* Mo (space group Im-3m), free-standing (110) slab, 0.67 nm thick,, 3 layers of atoms, upper face decorated with ordered chlorine adatoms at an areal density of 7.1 nm⁻²: r2SCAN (remark: this method missed its lab check on elements' work functions) (Φ_top + Φ_bottom)/2 4.63 eV
* C2H4-covered Ir(111), periodic surface cell of 1.03 square nanometres: rev-vdW-DF2 (remark: a forced packing, past saturation) Φ at 7.8 adsorbates per nm² 4.45 eV, mean Bader partial charge summed over each adsorbate, at 7.8 adsorbates per square nanometer -0.20 e
* Cu (space group Fm-3m), free-standing (111) slab, 1.45 nm thick,, thickness of 7 atomic planes: PBEsol on rescaled r2SCAN geometries (remark: this method missed its lab check on elements' work functions) work function 4.92 eV
* ruthenium (0001) surface, bare before adsorption, with 7.9 × 10¹⁴ H atoms/cm² adsorbed, in-plane supercell area: 0.76 nm2: RPBE//r2SCAN+rVV10 (remark: r2SCAN+rVV10 missed its lab check on level shifts) work function Φ 4.87 eV, modification-induced work function change, ΔΦ 0.07 eV